- MgZn7Se8 (space group F-43m), interstitial Al, an ordered alloy: HSE (remark: the guest may have taken a host atom's site; this charge state isn't settled) Al–Se nearest-neighbour bond length for charge +3 2.39 Å, Al–Zn nearest-neighbour bond length for charge +1 2.44 Å